According to PET-OMAD-S+D3(BJ) (machine-learned potential), the cadmium magnesium zinc telluride Cd4MgZn3Te8 (I-4m2) has an enthalpy of formation of -0.34 eV per atom.
According to PET-OMAD-S (machine-learned potential), a 2D form of Sn4Te3S3Se2 has an enthalpy of formation of -0.24 eV per atom.
At the DFT (PBEsol) level, the tantalum niobium carbide Ta3NbC4 (C2/m) shows an enthalpy of formation of -0.67 eV per atom.
At the DFT (r2SCAN) level, Pd6Bi3SbSe4 (Cm) (remark: doubtful: it includes the strain energy of another functional's geometry) shows an enthalpy of formation of -0.38 eV per atom.
According to PET-OMat-S (machine-learned potential), the potassium zinc selenide K6ZnSe4 (P63mc) has an enthalpy of formation of -1.09 eV per atom.
According to MACE-MPA-0 (machine-learned potential), Pt2Al3Ga intermetallic (Pn-3m) has an enthalpy of formation of -0.82 eV per atom.
According to DFT (PBEsol), the platinum palladium germanide PtPdGe2 (Pmn21) has an enthalpy of formation of -0.52 eV per atom.
At the DFT (PBEsol) level, SrPb2BaHF7 (Amm2) shows an enthalpy of formation of -2.72 eV per atom.
According to r²SCAN+rVV10, the titanium molybdenum tungsten selenide Ti3Mo2WSe12 (P-62m) has an enthalpy of formation of -0.93 eV per atom.
According to DFT (LDA), Ni2Pt4Si3 (Amm2) (remark: doubtful: it includes the strain energy of another functional's geometry) has an enthalpy of formation of -0.60 eV per atom.
At the PBE+D4 level, rock-salt LuSe (Fm-3m) (remark: doubtful: it includes the strain energy of another functional's geometry) shows an enthalpy of formation of -1.65 eV per atom.
According to MACE-MPA-0 (machine-learned potential), the cobalt palladium germanide Co3PdGe4 (C2/m) has an enthalpy of formation of -0.23 eV per atom.